Computed values

[DFT (PBE)] Ga2GeSiO7 in Cm, #8: formation energy = -2.0 eV atom⁻¹
[SevenNet-0 (machine-learned potential)] Ti3MoSi8 in Amm2, #38: formation energy = -0.5 eV atom⁻¹